According to DFT-HSE06, BaB2SiO6 [R-3] has a computed band gap of 6.7 eV.

According to DFT-PBEsol, Hg4ZnS3Se2 [R3m, rhombohedral] has a volume of 25 Å³/atom.

According to SevenNet-0 (machine-learned potential), Hg3ZnSTe3 [R3m, rhombohedral] (+2.4% equibiaxial strain in (11-20)) (remark: without LO-TO splitting) has a highest zone-center phonon frequency of 245 cm-1.

At the DFT-PBEsol level, Ti2W4CN5 [P3m1] shows a formation energy of -0.8 eV/atom.

According to DFT-PBEsol, Mg3Pd2Cu [P4/mmm] has a lowest optical phonon at the zone centre (negative if imaginary) of 92.77 cm⁻¹, a resistivity from phonons at 300 K (in the basal plane) of 6.068 μΩ cm, a resistivity from phonons at 300 K (along c) of 5.300 μΩ cm, an electron-phonon coupling constant λ of 0.248 and an electrons' mean free path at 300 K of 20.05 nm.

According to DFT-PBEsol, K3RbBeAs2 [R3m, rhombohedral] has a formation energy of -0.4 eV/atom.

According to vdW-DF2, SrPdAuSi2 [I-4m2, tetragonal] (uniaxial strain ε = -2.4% along [110]) has a density of states within about 0.2 eV of the Fermi level of 0.468 states/eV per atom, an energy relative to the unstrained cell of 1.931 meV/atom and a uniaxial stress, positive in tension of -1.277 GPa.

At the DFT-r2SCAN level, MgCd2ZnSe4 [P-42m, tetragonal] shows a hole mass (harmonic mean over directions) of 0.338 m_e.

At the DFT-PBEsol level, SrZnO2 [P4/mmm] shows a density of states within about 0.2 eV of the Fermi level of 0.089 states/eV per atom, a shear modulus (Hill average) of 58.43 GPa, a Young's modulus (Hill average) of 148.8 GPa, an elastic constant C11 of 220.9 GPa, an elastic constant C12 of 145.3 GPa and an elastic constant C13 of 35.48 GPa.

According to DD-r²SCANH, B3As2Sb [Imm2, orthorhombic] has a computed smallest direct gap of 2.047 eV.

According to MACE-MPA-0 (machine-learned potential), Tl2Ag2SeTe [P-6m2] has a formation energy of -0.2 eV/atom.

At the rVV10 level, CaMgTl2I6 [Pm, monoclinic] shows a formation energy of -1.3 eV/atom.

At the DFT-HSE06 level, Sr2Au2ZnSi5 [Amm2, orthorhombic] (uniaxial [100] strain of +1%, laterally clamped) shows a density of states within about 0.2 eV of the Fermi level of 0.319 states/eV per atom.

According to r²SCAN+D3(BJ), CaClI [C2/m, monoclinic] has a volume of 34 Å³/atom.

At the r²SCAN+rVV10 level, BiIn2SbTe6 [Cm, monoclinic] shows a computed band gap of 0.0 eV.

At the DFT (LDA) level, HfTiSe2Te2 [P2/m, monoclinic] (uniaxial strain ε = +2% along [010]) shows a volume of 24 Å³/atom.